Simulation summary

formula	system	functional	longitudinal sound speed along c at open circuit [km/s]
wurtzite-structure AlN containing 4.17 at.% gallium and 4.17 at.% gadolinium relative to total cations	fully relaxed Al₄₄Ga₂Gd₂N₄₈ supercell, one special quasi-random structure	r2SCAN+rVV10	10.18